compound & system & method & remark & core-level Sr 3d5/2 binding energy (from the vacuum level of the adsorbate-free surface, calibrated to one measured line) [eV] \\
\hline
α-cristobalite SiO$_{2}$(101) slab with single (Q3) silanols at a coverage of 4.9 nm⁻² & Sr atom (bonded to 10 C, and to 3 O of the surface) of intact adsorbed SrCp2, surface coverage 0.61 nm⁻² & r2SCAN ΔSCF on r2SCAN+rVV10 geometries & its lab check passed, but had no case like this; its calibration, in a metal, may not carry over & 138.32 \\